Simulation summary

Compound, System, Method, Remark, Result
"methylated amorphous SiO2 (a model of SiOCH), with 2.8 Si-CH3 and 1.4 OH per nm², carrying the product of O-H* + CoCp2 → O-Co(C5H5)* + CpH", "reaction Co(C5H5)* + H2 → CoH* + CpH, 1.45 nm² cell, gas at 10 Pa", transition-state theory on HSE06-D3(BJ)//r2SCAN+rVV10, "not checked against measurements; a spin crossing wasn't calculated; one patch of a glass that a learned potential made; the precursor's own reaction is doubtful; the product can fall back, so it assumes a further step that takes 1 s; the slab may have a lower form", "log10 of the net turnover frequency in s⁻¹ at 150 °C, neglecting competing reactions -15.2; log10 of the net turnover frequency in s⁻¹ at 250 °C, neglecting competing reactions -10.9; log10 of the net turnover frequency in s⁻¹ at 350 °C, neglecting competing reactions -8.4; log10 of the net turnover frequency in s⁻¹ at 450 °C, neglecting competing reactions -6.9"
amorphous HfO2 with 6.7 OH per 100 Å² of surface, "reaction O-H* + GaCl3 → O-GaCl2* + HCl at a full inhibitor layer of aniline (bound by aniline + OH* → C6H6N* + H2O; 4.2 per nm²), less one molecule per cell,, in-plane cell area 1.19 nm², pressure of the gas 10 Pa", transition-state theory on rev-vdW-DF2//r2SCAN+rVV10, not checked against measurements; one patch of a glass that a learned potential made; with estimated vibrations, "log10 of the net turnover frequency in s⁻¹ at 150 °C, neglecting competing reactions 3.0; log10 of the net turnover frequency in s⁻¹ at 250 °C, neglecting competing reactions 2.3; log10 of the net turnover frequency in s⁻¹ at 350 °C, neglecting competing reactions 1.8"
clean TiN (100) facet, "reaction [C7H6O]* + Ru(tmm)(CO)3 → [C7H6O]Ru(tmm)(CO)2* + CO (Ru(tmm)(CO)3 = tricarbonyl(trimethylenemethane)ruthenium) at a full inhibitor layer of benzaldehyde (bound by benzaldehyde → benzaldehyde*; 2.2 per nm²), in-plane cell area 1.78 nm², pressure of the gas 10 Pa", transition-state theory on r2SCAN+rVV10, not checked against measurements; a higher saddle may lie on the way; an unconfirmed saddle; its electronic state is in doubt; other bonds change too; with estimated vibrations, "log10 of the net turnover frequency in s⁻¹ at 150 °C, neglecting competing reactions -16.6; log10 of the net turnover frequency in s⁻¹ at 250 °C, neglecting competing reactions -14.0; log10 of the net turnover frequency in s⁻¹ at 350 °C, neglecting competing reactions -12.1"
bare W(110), "reaction C4H4N* + H2 → pyrrole + H* at a full inhibitor layer of pyrrole (bound by pyrrole → C4H4N* + ½ H2; 4.7 per nm²), 1.48 nm² cell, gas at 10 Pa", transition-state theory on r2SCAN+rVV10, this method missed its lab check on layers' densities and losses; a barrierless path may exist; a lower path may exist; the loss may only thin the layer; the saddle may be that of another motion, "log10 of the net turnover frequency in s⁻¹ at 150 °C, neglecting competing reactions -6.9; log10 of the net turnover frequency in s⁻¹ at 250 °C, neglecting competing reactions -4.9; log10 of the net turnover frequency in s⁻¹ at 350 °C, neglecting competing reactions -3.5; log10 of the net turnover frequency in s⁻¹ at 450 °C, neglecting competing reactions -2.6"
bare Ru(0001), "reaction Cu(hfac)2 → Cu(hfac)* + hfac* (Cu(hfac)2 = bis(hexafluoroacetylacetonato)copper), 1.57 nm² cell, gas at 10 Pa", transition-state theory on optB88-vdW//r2SCAN+rVV10, "r2SCAN+rVV10 missed its lab check on sticking probabilities; a higher saddle may lie on the way; an unconfirmed saddle; crowded by its periodic images; the adsorbed molecule has a nearly broken bond; the product can fall back, so it assumes a further step that takes 1 s; with estimated vibrations", "log10 of the net turnover frequency in s⁻¹ at 150 °C, neglecting competing reactions -5.6; log10 of the net turnover frequency in s⁻¹ at 250 °C, neglecting competing reactions -4.3; log10 of the net turnover frequency in s⁻¹ at 350 °C, neglecting competing reactions -3.4; log10 of the net turnover frequency in s⁻¹ at 450 °C, neglecting competing reactions -2.7"
bare Cu(111), "reaction Ir(MeCp)(chd) → Ir(chd)* + MeCp* (Ir(MeCp)(chd) = (1,3-cyclohexadiene)(methylcyclopentadienyl)iridium) at a full inhibitor layer of aniline (bound by aniline → C6H6N* + ½ H2; 5.4 per nm²), less one molecule per cell,, 1.48 nm² cell, gas at 10 Pa", transition-state theory on rev-vdW-DF2//r2SCAN+rVV10, "not checked against measurements; a surface atom is drawn up, over an unknown barrier; from a constrained structure, not a true saddle; the final products' energy is unknown; the inhibitors move aside, over an unknown barrier; with estimated vibrations", "log10 of the net turnover frequency in s⁻¹ at 150 °C, neglecting competing reactions -32.4; log10 of the net turnover frequency in s⁻¹ at 250 °C, neglecting competing reactions -26.3; log10 of the net turnover frequency in s⁻¹ at 350 °C, neglecting competing reactions -22.2"